- O3 Sn2 (space group P21/c, No. 14), -1.5% biaxial strain in the (001) plane: DFT (r2SCAN) lowest zone-center optical phonon frequency (negative if imaginary) 67.91 cm⁻¹, orientationally averaged electronic relative permittivity εr,∞ 5.784, directionally averaged long-wavelength refractive index 2.405
- Cu3Al (space group I4/mmm), on the lattice of Co3Al: hybrid DFT (HSE06) lowest zone-center optical phonon frequency (negative if imaginary) 170.8 cm⁻¹